Simulation summary

[SOGGA] Y4Au3Zn (Pmm2, #25), neutral native Zn interstitial (Zn_i), 32-atom supercell: density of states within about 0.4 eV of the Fermi energy = 0.806 states/eV per atom
[r2SCAN] Ca2NF (Fd-3m): volume per atom = 15.3 Å³/atom
[r2SCAN] Sr2Ir3O8 (C2/m, #12), N dopant on an O site (N_O) (site 3 of 3), substituted fraction x = 1/16: density of states within about 0.4 eV of the Fermi energy = 0.307 states/eV per atom, spin polarization near E_F = -17.60 %, total magnetic moment per cell = 1.007 μB, highest spin magnetic moment among all atomic sites = 0.447 μB
[HSE06] CaCu3S3 (R-3, #148), Sc dopant on a Ca site (Sc_Ca), substituted fraction x = 1/8: substitutional energy = -1.00 eV
[HSE06] Sc8AgGa2 (110) surface (C2/m, #12), 8.9 Å thick film: density of states within about 0.2 eV of the Fermi energy = 0.754 states/eV per atom
[TASK] LaY4 (R-3m, #166): density of states within about 0.2 eV of the Fermi energy = 1.410 states/eV per atom
[HSE06] Y8C2Bi3Sb (Amm2): enthalpy of formation = -0.87 eV per atom
[r2SCAN] GdPd2O4 (I41/a, #88), neutral vacant Gd site (Va_Gd), pure-element reservoirs, 28-atom supercell: E_f = 12.55 eV
[sX-LDA] FrSeO2F (010) surface (P21/m, #11), 16.5 Å thick film: electron affinity = 2.77 eV
[TASK] TiTa3Mo4 (P4/mmm, #123), neutral vacant Ta site (Va_Ta) (site 2 of 3), 32-atom supercell: density of states within about 0.4 eV of the Fermi energy = 0.878 states/eV per atom
[HSE06] Pt2Pd3 (I4/mmm), neutral Pt vacancy, 25-atom cell, Pd-rich (remark: doubtful: it includes the strain energy of another functional's geometry): E_f = 1.17 eV
[SevenNet-0 (machine-learned potential)] HfWO4 (100) surface (Cmmm, #65), 6.8 Å thick film: surface energy per unit area = 0.98 J/m²
[PBEsol] Co3Zn (P4/mmm), (110) surface, 8.9 Å film: workfunction = 4.76 eV
[r²SCAN+SOC] Pt5Pd (P4/mmm), (110) surface, 7.8 Å film: workfunction = 5.53 eV
[LDA] Y6SiS5 (C2/m, #12) (remark: doubtful: it includes the strain energy of another functional's geometry): enthalpy of formation = -2.06 eV per atom
[r2SCAN] WPt2Si3 (Pmc21): density of states within about 0.4 eV of the Fermi energy = 0.198 states/eV per atom